monoclinic ordered AlAs0.25P0.25Sb0.5 (Pm, No. 6) was studied in MACE-MPA-0 (machine-learned potential), where its enthalpy of mixing ΔH_mix from the R3m end members Al2AsSb and Al2PSb equals 0.339 meV atom⁻¹.